Computed values

[DFT-HSE06] RhIr5Si4 (C2/m): mean density of states in a window of roughly ±0.2 eV centred on E_F = 0.178 states/eV per atom
[DFT-HSE06] InPt2Mg (Pmm2): mean density of states in a window of roughly ±0.2 eV centred on E_F = 0.227 states/eV per atom, average v_F = 12.36 10⁵ m/s